DFT results

crystal	symmetry	method	calculated band-gap energy [eV]
SrMg4Sn3	P4/mmm, no. 123	DFT-r2SCAN	0.00
K4PdAs2S8	P-1, no. 2	DFT-HSE06	2.74